Calculated properties

Task: estimate the DFT (r2SCAN) result for ScTiH4 in P4/mmm.
Answer: largest site-resolved magnetic moment 0.56 Bohr magnetons, magnetisation μ_0M 0.00 T, magnitude of the spin polarization at the Fermi level 0.0 % and energy gain of the FM state over the most stable alternative spin configuration -58 meV per magnetic atom